First-principles data

At the r²SCAN level, Ru [Fm3̄m] (relaxed shear on the (111) plane in the [112̄] direction at a fixed hydrostatic pressure of −2 GPa, stress and strain measured from equilibrium at that pressure) (remark: past the first instability in r2SCAN) shows a true stress in shear at 10.5% strain of 15.3 GPa, a true stress in shear at 14% strain of 19.5 GPa, a true stress in shear at 17.5% strain of 22.3 GPa, a true stress in shear at 21% strain of 23.5 GPa and a true stress in shear at 24.5% strain of 22.7 GPa.
At the r²SCAN level, Al₃Ta [I4/mmm] (D0₂₂, shear (110)/[11̄1], all other stress components relaxed) (remark: past the first instability in r2SCAN) shows a true stress in shear at 21% strain of 15.5 GPa and a true stress in shear at 24.5% strain of 15.2 GPa.